1. InGaZnO<sub>4</sub> in the amorphous phase, O atom (neighbours Ga at 1.83 Å (which has 4 O), Zn at 1.93 Å (4 O), Zn at 1.98 Å (5 O); 3.64 Å from the defect) at an O vacancy with one H 4.0 Å away (charge -1; as H on metal; the missing O was bonded to 1 In, 1 Ga and 1 Zn; the metals nearest to the vacant site are Ga at 1.4 Å, In at 1.7 Å, Zn at 2.2 Å, Zn at 3.3 Å and In at 3.5 Å): LAK on r2SCAN geometries (remark: such values missed their lab check; a learned potential made the glass; metals trap two of the electrons, and in HSE06 such forms are almost never as stable as charge +1) electric quadrupole coupling constant C_Q of the O-17 nucleus 4.25 MHz, EFG asymmetry parameter η 0.36
2. gallium nitride, (Vac<sub>Ga</sub>–S<sub>N</sub>) defect complex, spin state with total moment 3 μB for defect charge +1 and 2 μB for defect charge 0, metastable form of the defect at charge 0: HSE06 (remark: the spin is unsure) transition level ε(+1/0) measured from the VBM 1.16 eV, transition level ε(+1/0) measured down from the CBM 2.06 eV
3. C (Fd-3m), Be on C's site next to Mg on C's site, charge 0, spin 1, about C3v symmetry, nucleus: C with 4 C at 1.53 to 1.54 Å, 2.39 Å from the atom with the most spin, mean of 6 alike: PBEsol on HSE06 geometries ¹³C Fermi contact term a 10.1 MHz, ¹³C anisotropic hyperfine parameter b (A∥ = a + 2b) 2.24 MHz, atomic spin population (Voronoi partitioning) 0.033 electrons
4. α-cristobalite SiO<sub>2</sub>(101) surface with 2.4 OSi(CH3)3 and 2.4 OH groups per nm², F atom (bonded to Ta) of intact adsorbed TaF5, adsorbed at a surface density of 0.61 × 10¹⁴ per cm²: r2SCAN+rVV10 (remark: one of several forms of this termination) F–Ta bond length 1.85 Å, perpendicular height above the outermost heavy atom of the adsorbate-free substrate 0.3 Å
5. the gas-phase silylation GeH4 + SiHCl3 → GeH3SiCl3 + H2: ωB97X-D3(BJ) distance between the newly bonded Ge and Si atoms in the first product 2.35 Å, Ge-Si Mayer BO (bond formed, product 1) 0.97, Hirshfeld stockholder charge on the first product's germanium atom 0.19 e, length of the new H-H bond in the second product 0.76 Å, Mayer bond order of the newly formed hydrogen–hydrogen bond in the second product 1.00
6. W on Ga's site with added H near the interface of amorphous SiO2 on β-Ga2O3(-201), β-Ga<sub>2</sub>O<sub>3</sub>, d = 2.6 Å from interface 1: r2SCAN (remark: one site in one model; not checked against measurements) energy released on binding a free H atom, with the defect in charge state +3 both before and after 2.91 eV, energy released on binding a free H atom, with the defect in charge state +2 both before and after 2.01 eV, binding energy (positive if bound) relative to a free H atom (Fermi level at the VBM of β-Ga2O3) 3.62 eV, binding energy (positive if bound) relative to a free H atom (Fermi level at mid-gap of β-Ga2O3) 2.44 eV
7. HZO (Pc), (Vac<sub>O</sub>–Y<sub>Zr</sub>) defect complex, O site, 1 Hf + 2 Zr neighbours at a mean 2.11 Å, net moment 0 μB at charge +1 and 1 μB at charge 0: HSE06 ΔQ (+1/0) 3.05 amu^½ Å, max. atomic displacement, +1/0 0.24 Å
8. Al(CH<sub>3</sub>CH(CH<sub>2</sub>)CH<sub>3</sub>)2* + Ti(CH<sub>3</sub>)Cl<sub>3</sub>* → Al(CH<sub>3</sub>CH(CH<sub>2</sub>)CH<sub>3</sub>)2Cl* + Ti(CH<sub>3</sub>)Cl<sub>2</sub>* on the Al-terminated Al<sub>3</sub>Ti(110) surface: r2SCAN+rVV10//rev-vdW-DF2 (remark: this method puts whole depositions too far uphill; may include the slab's own magnetism) reaction energy at infinite separation of the adsorbed species 0.15 eV